| Formula | Symmetry | Method | Result |
|---|---|---|---|
| tetragonal Au12Zn3Al | P4/mmm, no. 123 | r2SCAN | average volume of gold atoms by Bader partitioning 18.7 Å3; average volume of zinc atoms by Bader partitioning 11.7 Å3; average volume of aluminum atoms by Bader partitioning 8.2 Å3 |
| orthorhombic Sr2La2O5 | Cmce, no. 64 | r2SCAN | average volume of strontium atoms by Bader partitioning 17.1 Å3; average volume of lanthanum atoms by Bader partitioning 17.5 Å3; average volume of oxygen atoms by Bader partitioning 14.9 Å3 |
| orthorhombic Sc2Zr5In | Amm2, no. 38 | r2SCAN | average volume of scandium atoms by Bader partitioning 13.8 Å3; average volume of zirconium atoms by Bader partitioning 25.6 Å3; average volume of indium atoms by Bader partitioning 30.7 Å3 |
| cubic Sc6CBi2 | Fm-3m, no. 225 | r2SCAN | average volume of scandium atoms by Bader partitioning 15.0 Å3; average volume of carbon atoms by Bader partitioning 18.2 Å3; average volume of bismuth atoms by Bader partitioning 41.5 Å3 |